Computed values

When MnLa$_{4}$Se$_{7}$ (Cm, #8) is calculated with r²SCAN+rVV10, the ⟨μ$_{spin}$(Mn)⟩ including induced moments is 5 μ_B.

We ran DFT (r2SCAN) on Al$_{4}$Ag$_{8}$Ca (I4/mmm, #139) and found that its hyperbolic bandwidth is 0.00 eV and its avg. Im ε$_{inter}$ for λ from 800 to 2500 nm is 49.

We ran r²SCAN+rVV10 on TiCu$_{2}$Se$_{3}$ (P2$_{1}$/m, #11) and found that its pressure coefficient of the band gap dE_g/dP is -26.0 meV/GPa, its theoretical dE_g/d ln V is 0.70 eV, its theoretical direct band gap deformation potential ∂E$_{g}$,dir/∂ln V is 0.51 eV and its incompressibility K is 27.0 GPa.

When Ca2Ir3Ga5 (Ibam) is calculated with DFT (r2SCAN), the electronic DOS at the Fermi energy is 0.49 per eV per atom.

When Ga$_{3}$Zn$_{4}$MgCa$_{2}$ (P-4m2, #115) is calculated with DFT (r2SCAN), the ε$_{2}$^inter(0.5 eV) is 70, the ε$_{2}$^inter(0.75 eV) is 29, the ε$_{2}$^inter(1 eV) is 20, the ε$_{2}$^inter(1.25 eV) is 13, the ε$_{2}$^inter(1.5 eV) is 14 and the ε$_{2}$^inter(2 eV) is 14.

We ran DFT (r2SCAN) on Pd$_{2}$CuBaF$_{8}$ (P-1, #2) and found that its shortest Cu–F bond length is 1.89 angstrom, its shortest Pd–F bond length is 1.96 angstrom and its shortest Ba–F bond length is 2.61 angstrom.

When Au$_{2}$Sc$_{5}$Sb (I4/mcm, #140) is calculated with DFT (r2SCAN), the shortest Sc–Au bond length is 2.81 angstrom and the shortest Sc–Sb bond length is 3.02 angstrom.

We ran r²SCAN+rVV10 on C12H18Cl3NO2Si2Ti (P-1) and found that its nitrogen 2p occupation number per atom is 4.3, its centroid of the occupied N 2p PDOS (E$_{VBM}$ = 0) is -3.36 eV, its hydrogen 1s occupation number per atom is 0.7, its centroid of the occupied H 1s PDOS (E$_{VBM}$ = 0) is -5.24 eV, its titanium 3d occupation number per atom is 2.2 and its centroid of the occupied Ti 3d PDOS (E$_{VBM}$ = 0) is -3.21 eV.

We ran r²SCAN+rVV10 on PdTeI (P42/mmc) and found that its ε$_{2}$^inter(0.5 eV) is 16, its ε$_{2}$^inter(0.75 eV) is 7.5, its ε$_{2}$^inter(1 eV) is 2.8, its ε$_{2}$^inter(1.25 eV) is 3.0, its ε$_{2}$^inter(1.5 eV) is 7.8 and its ε$_{2}$^inter(2 eV) is 15.

When Pa$_{2}$Fr$_{2}$S$_{5}$ (Cmce, #64) is calculated with r²SCAN+rVV10, the V/N is 28.0 A^3/atom.

When BiTlRb$_{2}$ (P2$_{1}$/m, #11) is calculated with r²SCAN shifted to the HSE06 gap + spin-orbit coupling, the long-wavelength refractive index is 4.11, the ε$_{∞}$ is 16.9, the n(589 nm) is 2.51, the Δn (long-wavelength limit) is 2.584, the birefringence at 589 nm is 1.102 and the photon energy at which the direct absorption coefficient reaches 1 μm⁻¹ is 0.32 eV.

When GaIn$_{3}$Ca$_{2}$ (P3m1, #156) is calculated with DFT (r2SCAN), the volume-normalized absorption cross section of a small nanosphere in water (400–700 nm) is 9.5 μm²/μm³ and the volume-normalized absorption cross section of a small nanosphere in water (700–1350 nm) is 1.6 μm²/μm³.

We ran DFT (r2SCAN) on the Mössbauer signal from 151Eu nuclei in EuCs$_{2}$F$_{6}$ (P-3m1, #164) and found that its Eu Mössbauer shift δ (w.r.t. EuF$_{3}$) is 10.4 mm/s.

We ran r²SCAN+rVV10 on BiPtCa$_{4}$O (I4mm, #107) and found that its oxygen 2p occupation number per atom is 5.4 and its occupied O 2p band center relative to the Fermi level is -4.47 eV.

When InHfSbO6 (P-31c) is calculated with DFT (r2SCAN), the shortest Sb–O bond length is 1.99 angstrom, the shortest Hf–O bond length is 2.08 angstrom and the shortest In–O bond length is 2.21 angstrom.

When La2YIn (P4/mmm) is calculated with DFT (r2SCAN), the average Bader volume of La is 30.0 Å³, the average Bader volume of Y is 23.2 Å³ and the average Bader volume of In is 42.0 Å³.

When Mn$_{2}$NiLi$_{2}$O$_{6}$ (Cmce, #64) is calculated with r²SCAN+U, the shortest Mn–O bond length is 1.88 angstrom, the shortest Li–O bond length is 1.99 angstrom and the shortest Ni–O bond length is 2.02 angstrom.

When C4H14F4N2O2V (P-1) is calculated with r²SCAN+rVV10, the electron effective mass along a direction 4° from [100] is 6.2 mₑ and the effective mass of electrons at an angle of 13° to [011] is 28 mₑ.

We ran DFT (r2SCAN) on LaPd2Si3 (I4/mmm) and found that its average La Bader charge is 1.56 e, its average Pd Bader charge is -0.97 e and its average Si Bader charge is 0.13 e.

We ran DFT (r2SCAN) on Cu$_{5}$ScY$_{4}$ (P4/mmm, #123) and found that its average Y Bader charge is 1.50 e, its average Sc Bader charge is 1.49 e and its average Cu Bader charge is -1.50 e.

We ran DFT (r2SCAN) on AlFe$_{6}$Si (P4/mmm, #123) and found that its electronic DOS at the Fermi energy is 0.44 per eV per atom.

When the Mössbauer signal from 193Ir nuclei in IrNi$_{2}$Sc$_{4}$ (R-3m, #166) is calculated with DFT (r2SCAN), the δ(Ir) relative to metallic Ir is 2.00 mm/s.

When Y$_{2}$EuSe$_{4}$ (Pnma, #62) is calculated with r²SCAN+rVV10, the formation energy relative to the convex hull is 0.0 meV/atom, the cohesive energy E$_{c}$ is 5.39 eV/atom and the density is 5.68 g/cm^3.

When NiMg$_{2}$Sc (I4/mmm, #139) is calculated with DFT (r2SCAN), the bulk modulus is 58 GPa.